Within PET-MAD-S 1.6 (machine-learned potential), InSc5N6 in Cm, No. 8 is found to have a Hill shear modulus of 67.67 GPa, a Hill-averaged Young's modulus of 177.0 GPa, a Poisson's ratio (Voigt–Reuss–Hill average) of 0.308, a polycrystalline longitudinal sound velocity of 7.508 km/s, a shear sound speed (polycrystalline) of 3.954 km/s and an elastic-constant Debye temperature T_D of 552.2 K.

Within SevenNet-0 (machine-learned potential), BaSrRu2O6 in Imm2, No. 44 is found to have a Hill shear modulus of 33.19 GPa and a Hill-averaged Young's modulus of 92.44 GPa.

Within DFT-PBEsol, BaHgF4 in R-3m, No. 166 is found to have a Hill shear modulus of 8.02 GPa, a Hill-averaged Young's modulus of 23.25 GPa, a c11 of 82.29 GPa, a c12 of 77.99 GPa and a c13 of 65.91 GPa.

Al3NPAs in Imm2, No. 44 was studied in DFT-PBEsol, where its Hill shear modulus equals 50.00 GPa, its Hill-averaged Young's modulus equals 128.9 GPa, its Poisson's ratio (Voigt–Reuss–Hill average) equals 0.289, its estimated Vickers hardness (empirical correlation) equals 7.550 GPa and its polycrystalline longitudinal sound velocity equals 7.186 km/s.

Within DFT-r2SCAN, Ga3PAs2 in P3m1, No. 156 is found to have a Hill shear modulus of 50.89 GPa, a Hill-averaged Young's modulus of 125.2 GPa, a c11 of 153.4 GPa, a c12 of 43.76 GPa and a c13 of 34.27 GPa.

ordered W0.5Mo0.5S2 in P-3m1, No. 164 was studied in rVV10, where its Hill shear modulus equals 37.37 GPa, its Hill-averaged Young's modulus equals 92.51 GPa, its c11 equals 216.4 GPa, its c12 equals 54.12 GPa and its c13 equals 12.94 GPa.

Within PET-MAD-S 1.6 (machine-learned potential), In2AlN3 in Immm (on the lattice of Sc2AlN3) is found to have a Hill shear modulus of 166.2 GPa, a Hill-averaged Young's modulus of 421.6 GPa, a Poisson's ratio (Voigt–Reuss–Hill average) of 0.268, a polycrystalline longitudinal sound velocity of 8.105 km/s, a shear sound speed (polycrystalline) of 4.562 km/s and an elastic-constant Debye temperature T_D of 693.5 K.

Cr3ReSi4 in R3, No. 146 was studied in MACE-MPA-0 (machine-learned potential), where its Hill shear modulus equals 124.5 GPa, its Hill-averaged Young's modulus equals 313.0 GPa, its c11 equals 372.6 GPa, its c12 equals 126.2 GPa, its c13 equals 138.5 GPa and its c33 equals 379.1 GPa.

Within SevenNet-l3i5 (machine-learned potential), CrTiHfN3 in P3m1, No. 156 is found to have a Hill shear modulus of 66.24 GPa, a Hill-averaged Young's modulus of 178.5 GPa, a c11 of 296.9 GPa, a c12 of 172.1 GPa, a c13 of 153.3 GPa and a c33 of 226.1 GPa.

Within DFT-PBEsol, B4PAsSb2 in P3m1, No. 156 is found to have a Hill shear modulus of 105.5 GPa, a Hill-averaged Young's modulus of 246.8 GPa, a c11 of 276.0 GPa, a c12 of 54.74 GPa and a c13 of 31.43 GPa.

CsGeClI2 in Pmmm, No. 47 was studied in PET-OMat-S (machine-learned potential), where its Hill shear modulus equals 8.73 GPa, its Hill-averaged Young's modulus equals 22.47 GPa, its Poisson's ratio (Voigt–Reuss–Hill average) equals 0.287, its polycrystalline longitudinal sound velocity equals 2.643 km/s, its shear sound speed (polycrystalline) equals 1.444 km/s and its elastic-constant Debye temperature T_D equals 141.1 K.

HfTiVN3 in P3m1, No. 156 was studied in PET-MAD-S 1.6 (machine-learned potential), where its Hill shear modulus equals 144.0 GPa, its Hill-averaged Young's modulus equals 360.9 GPa, its c11 equals 415.8 GPa, its c12 equals 140.3 GPa, its c13 equals 166.5 GPa and its c33 equals 411.9 GPa.